Calculated properties

hybrid DFT (HSE06) gives MgBeSi2As4 in I-4 a net magnetic moment μ of 0.00 μB per atom.

DFT (PBEsol) gives a (310) slab of cubic antiperovskite Ti3TlN a surface formation energy of 2.06 J m-2.

Boltzmann equation in r2SCAN predicts that CdAl4Sb4S in R3m has a proportion of κ_L due to wave-like phonon tunnelling at room temperature (Boltzmann equation, r2SCAN) of 0.47 %, a max/min LTC anisotropy at room temperature (DFT-r2SCAN + BTE) of 1.90, a κ_lat along the lowest-conductivity axis (T = 300 K, BTE, r²SCAN) of 7.91 W/mK, a ⟨Γ/ω⟩ (phonon BTE, r2SCAN, 300 K) of 0.65 % and an orientationally averaged κ_lat at room temperature from r2SCAN of 12.66 W/mK.

DFT (r2SCAN) predicts that a (10-1) slab of Ho2W2C3 in C2/m has a work function of 3.45 eV.

DFT (r2SCAN) gives a (112) slab of Ho3Pd3Ga8 in Immm a surface formation energy of 1.36 J m-2.

DFT (r2SCAN) gives Cu5Au6In in P2/m a V/N of 15.3 A^3/atom.

DFT (r2SCAN) gives AgCu2PS4 in Pmn21 a heat of formation of -0.34 eV per atom.

DFT (r2SCAN) predicts that Y3CoO6 in Cmc21 has a net magnetic moment μ of 0.40 μB per atom.

DFT (r2SCAN) gives α-Nb2C in Pnma a r2SCAN square-wire resistivity ρ (w = 8 nm, T = 300 K, any SOC correction included) of 66.9 micro-ohm cm, a τ_Drude (300 K, r2SCAN, SOC-corrected where applicable) of 26.8 fs, an electrical resistivity due to phonon scattering at 77 K in the Ziman approximation, using r2SCAN with any correction for spin-orbit interaction of 3.74 micro-ohm cm, a plasma energy ħω_p calculated with r2SCAN, including any SOC shift of 2.24 eV, a (1/ρ)(dρ/dT) of the phonon-limited resistivity at room temperature in r2SCAN with any SOC correction of 0.417 % per K and a maximum-to-minimum directional resistivity ratio from r2SCAN with any spin-orbit coupling correction of 1.40.

DFT (r2SCAN) gives Nd6Zn5 in I4/mmm a mean interband contribution to Im ε between 800 and 2500 nm of 36.6, a ⟨σ_abs⟩/V over the 700–1350 nm band for a small sphere in H₂O of 5.4 μm² per μm³ and a ⟨σ_abs⟩/V over the 400–700 nm band for a small sphere in H₂O of 16.4 μm² per μm³.

hybrid DFT (HSE06) gives Mg3Al2Se6 in R-3m a heat of formation of -1.22 eV per atom.

r2SCAN+rVV10 gives SrLa3Te4 in Cmmm a bulk modulus of 54 GPa.